Simulation summary

At the DFT-PBEsol level, O₄TiW [Cmmm] shows a density of states within about 0.2 eV of the Fermi level of 0.590 states/eV per atom. At the PW91 level, CsN₆W₂ [Fd3̄m] shows a calculated band gap of 0.00 eV. At the revPBE+SOC level, a 2D form of MoS₂ shows an electron affinity of 4.26 eV. At the DFT-PBEsol level, C₅Si₄Ta [P3m1] shows a volume of 11.1 Å³/atom.